First-principles data

## amorphous SiO2 with 4.1 OH per nm², those unreacted O-H bonds that were held in place (3 per cell) around the step O-H* + O-SiH3* → (O)2SiH2* + H2 (earlier: SiH3(NiPr2) binds at O-H and loses NiPr2 as HNiPr2), 1.5 nm² cell
finite-field PBEsol results
remark: not checked against measurements; one small patch, and a learned potential made the glass; each bond is taken as a local mode
summed infrared intensity of their stretches (before the step, field normal to the surface): 64 km/mol